the oxidation of the Ge–Si bond in the SiGe cluster model Ge(SiH3)(OH)2-SiH3 by H2O2 in aqueous solution (6 extra explicit H2O, [etchant] = 1 M, multistep oxidation pathway) was studied in ωB97M-V/SMD//B3LYP-D4 (remark: this method missed its lab check), where its Gibbs energy of the first intermediate relative to the separated reactants (with the bond whole, 25 °C) equals 81.8 kJ/mol, its Gibbs energy of the second intermediate relative to the separated reactants (with the bond whole, 25 °C) equals 38.1 kJ/mol, its Gibbs energy of the third intermediate relative to the separated reactants (with the bond broken and nothing in its place, 25 °C) equals 26.7 kJ/mol and its Gibbs energy of the fourth transition state relative to the separated reactants (Ge-O forms, O-O breaks and 2 H transfers, 25 °C) equals 74.1 kJ/mol.
the aqueous cleavage of the Si-Ge bond of SiF3-Ge(GeH3)3 (a cluster model of SiGe) by F⁻ (3 further explicit waters, etchant at 1 mol/L, associative path) was studied in ωB97M-V/SMD//B3LYP-D4 (remark: this method missed its lab check), where its Gibbs energy of the first intermediate relative to the separated reactants (adduct, 25 °C) equals -20.6 kJ/mol, its Gibbs energy of the second transition state relative to the separated reactants (Si-O forms, 25 °C) equals -2.1 kJ/mol, its Gibbs energy of the second intermediate relative to the separated reactants (adduct, 25 °C) equals -16.5 kJ/mol, its Gibbs energy of the third transition state relative to the separated reactants (Si-Ge breaks, 25 °C) equals 5.9 kJ/mol, its Gibbs energy of the third intermediate relative to the separated reactants (with the bond broken and a new group on the center, 25 °C) equals -5.1 kJ/mol and its Gibbs energy of the fourth transition state relative to the separated reactants (H transfer, 25 °C) equals -2.6 kJ/mol.
Within PBE0-D3(BJ)/SMD//B3LYP-D4, aqueous Ga-As scission with HF2⁻ as the etching species (Ga(OH)2(H2O)-AsH2 cluster for GaAs) (3 extra explicit H2O, [etchant] = 1 M, incoming ligand coordinates to the metal first) (remark: this method missed its lab check; includes the metal's uptake of water; the metal may hold too few waters) is found to have a Gibbs energy of the first intermediate relative to the separated reactants (with the bond whole and a new group other than water on the metal, 25 °C) of -23.4 kJ/mol and a Gibbs energy of the second intermediate relative to the separated reactants (with the bond whole and a new group other than water on the metal, 25 °C) of 22.0 kJ/mol.
the breaking of the silicon-silicon bond in SiF3-SiH(SiH3)2 (a molecular model of silicon) by the F⁻ ion in water (3 additional explicit water molecules, 1 M etchant, associative mechanism) was studied in LC-ωPBE-D3(BJ)/SMD//B3LYP-D4 (remark: this method missed its lab check), where its Gibbs energy of the first intermediate relative to the separated reactants (adduct, 25 °C) equals -22.1 kJ/mol, its Gibbs energy of the second transition state relative to the separated reactants (Si-O forms, 25 °C) equals 1.0 kJ/mol, its Gibbs energy of the second intermediate relative to the separated reactants (adduct, 25 °C) equals -5.8 kJ/mol, its Gibbs energy of the third transition state relative to the separated reactants (Si-Si breaks, 25 °C) equals 52.6 kJ/mol, its Gibbs energy of the third intermediate relative to the separated reactants (with the bond broken and a new group on the center, 25 °C) equals 29.9 kJ/mol and its Gibbs energy of the product complex relative to the separated reactants (25 °C) equals -110.1 kJ/mol.
the aqueous cleavage of the Si-N bond of SiF3-NHSiH3 (a cluster model of silicon nitride) by water (helped by H2SO4) (3 further explicit waters, etchant at 1 mol/L, its parts already together, associative path) was studied in r2SCAN-D4/SMD//B3LYP-D4 (remark: this method missed its lab check), where its Gibbs energy of the first intermediate relative to the separated reactants (adduct, 25 °C) equals 31.2 kJ/mol, its Gibbs energy of the second transition state relative to the separated reactants (H transfer, 25 °C) equals 27.4 kJ/mol, its Gibbs energy of the second intermediate relative to the separated reactants (adduct, 25 °C) equals -7.7 kJ/mol, its Gibbs energy of the third transition state relative to the separated reactants (Si-O forms and H transfer, 25 °C) equals 13.0 kJ/mol and its Gibbs energy of the third intermediate relative to the separated reactants (adduct, 25 °C) equals -22.6 kJ/mol.
Within LC-ωPBE-D3(BJ)/SMD//B3LYP-D4, aqueous In-P scission with HBr as the etching species (In(OH)2(H2O)-PH2 cluster for InP) (via initial addition of the incoming ligand to the metal, 1 M etchant as a preformed complex, 3 added explicit waters) (remark: this method missed its lab check; includes the metal's uptake of water; the metal may hold too few waters) is found to have a Gibbs energy of the first intermediate relative to the separated reactants (with the bond whole and a new group other than water on the metal, 25 °C) of -71.9 kJ/mol, a Gibbs energy of the second transition state relative to the separated reactants (3 H transfers, 25 °C) of 6.4 kJ/mol and a Gibbs energy of the second intermediate relative to the separated reactants (with the bond whole and a new group other than water on the metal, 25 °C) of -42.2 kJ/mol.
the aqueous cleavage of the Si-C bond of SiF3-C6H5 (a cluster model of a low-k film, as made or after a plasma) by OH⁻ (3 further explicit waters, etchant at 1 mol/L, associative path) was studied in ωB97M-V/C-PCM//B3LYP-D4 (remark: this method missed its lab check), where its Gibbs energy of the first intermediate relative to the separated reactants (adduct, 25 °C) equals -66.5 kJ/mol, its Gibbs energy of the second transition state relative to the separated reactants (Si-O forms, 25 °C) equals -30.8 kJ/mol, its Gibbs energy of the second intermediate relative to the separated reactants (adduct, 25 °C) equals -32.0 kJ/mol, its Gibbs energy of the third transition state relative to the separated reactants (Si-C breaks and H transfer, 25 °C) equals 58.8 kJ/mol and its Gibbs energy of the product complex relative to the separated reactants (25 °C) equals -163.9 kJ/mol.
Within r2SCAN-D4/SMD//B3LYP-D4, the aqueous cleavage of the Ge-O bond of Ge(GeH3)3-OH (a cluster model of germanium) by HF2⁻ (3 additional explicit water molecules, 1 M etchant, associative mechanism) (remark: this method missed its lab check) is found to have a Gibbs energy of the first intermediate relative to the separated reactants (adduct, 25 °C) of 39.2 kJ/mol and a Gibbs energy of the second intermediate relative to the separated reactants (adduct, 25 °C) of 25.4 kJ/mol.